Computed values

Calculations on SrAg8Zn4 (space group I4/mmm) with r2SCAN yield a product of resistivity and electron mean free path along the least favourable axis of 12.6 ×10⁻¹⁶ Ω m². With r²SCAN+rVV10, we obtain for C<sub>17</sub>H<sub>19</sub>ClN<sub>2</sub>O (space group P-1) a splitting of the top two valence bands of 0.10 eV. Calculations on Au<sub>2</sub>F (space group C2) with r2SCAN yield a product of resistivity and electron mean free path along the least favourable axis of 38.5 ×10⁻¹⁶ Ω m². Calculations on MnRhPt<sub>3</sub> (space group Cmcm) with r2SCAN yield an ω<sub>p</sub> of 3.96 eV, an rms band velocity at the Fermi level of 3.14 ×10⁵ m/s, a ρ·λ of 11.3 ×10⁻¹⁶ Ω m², a ħω_p,min of 2.69 eV, a maximum plasma energy ħω_p of 4.58 eV and a best-axis ρλ of 8.72 ×10⁻¹⁶ Ω m².